Simulation summary

With MACE-MPA-0 (machine-learned potential), we obtain for Zn2TeSe (space group P-4m2) a heat of formation of -0.59 eV per atom.
With r²SCAN, we obtain for CeZnIn (space group P6_3/mmc) (+0.75% biaxial strain parallel to (11-20)) (remark: doubtful: it relaxed to a cell whose proportions differ from the given one's by over 8%) a calculated bandgap of 0.00 eV.
Calculations on MnNbZn6 (space group P4/mmm) with r²SCAN+rVV10 yield a volume of 14.1 A^3/atom.
With HSEsol, we obtain for kesterite-type copper zinc tin selenide (+1.5% shear deformation between [100] and [001]) a calculated bandgap of 0.68 eV. Experimentally, unstrained Cu2ZnSnSe4 (kesterite, I-4) has a band gap of 1.05 eV (direct, at zone centre, diffuse reflectance and transmission).
With GGA-PBEsol, we obtain for Hf2Co2Zn (space group P4/mbm) a heat of formation of -0.35 eV per atom.
Calculations on V4Mn3 (space group R-3m) with r²SCAN yield a D_calc of 7.360 g/cm3, a ⟨d_NN⟩ of 2.456 angstrom, a cell parameter a of 4.053 angstrom, a cell length c of 17.54 angstrom and an average of the 8 shortest interatomic distances from the Mn site of 2.477 angstrom.
With SCAN+rVV10, we obtain for TlGeSbBr6 (space group P312) a heat of formation of -0.84 eV per atom.
With DFT-LDA, we obtain for MoCu3 (space group Pmmn) an electronic density of states near the Fermi level (within about 0.2 eV) of 0.861 states/eV per atom.
Calculations on PdSiSe3 (space group C2/m) (under uniaxial strain of -1% in the [100] direction) with rev-vdW-DF2 yield a volume of 23.8 A^3/atom.
Calculations on Ti2TaNbRu2Al10 (space group I4/mmm) with MACE-MPA-0 (machine-learned potential) yield a heat of formation of -0.35 eV per atom.
Calculations on La2AsBr2 (space group P-3m1) with RPA@r²SCAN yield a heat of formation of -1.98 eV per atom.
With vdW-DF-C09, we obtain for Hf2TaPtS8 (space group P3m1) an electronic density of states near the Fermi level (within about 0.4 eV) of 0.219 states/eV per atom.